First-principles data

| Compound | Space group | Case | Method | Result |
|---|---|---|---|---|
| trigonal LaYCu2O4(11-20) surface | P-3m1 | 5.5 Å film | DFT (r2SCAN) | theoretical E_g 1.99 eV |
| La2Si2O7 | C2/m | (110) surface, 11.4 Å film | DFT (r2SCAN) | specific surface energy 0.86 J m-2 |
| hexagonal BaHf3N4 | P63/mmc | Ti-on-Hf substitution (Ti(Hf)) (site 2 of 2), 1 in 18 | DFT (PBEsol) | near-Fermi-level density of states (DOS, window half-width ≈ 0.4 eV) 0.266 states/eV per atom |
| CaPd2Sn | - | slab model of the (100) surface, about 8 Å thick (on the ordered crystal's own axes) | hybrid DFT (HSE06) | work function φ 3.41 eV |
| orthorhombic CeAgSi2 | Cmcm | - | vdW-DF2 | magnetization M 0.13 μ_B/atom |
| orthorhombic Ti2Ru(010) surface | Cmcm | 13.2 Å film | DFT (r2SCAN) | specific surface energy 2.56 J m-2 |
| magnesium telluride | - | slab model of the (010) surface, about 14 Å thick | DFT (LDA) | theoretical minimum direct band gap 2.269 eV |
| AgCu2BiF8 | I422 | neutral Ag-on-Cu antisite, 24-atom cell, from the pure elements | SevenNet-0 (machine-learned potential) | E_f 1.10 eV |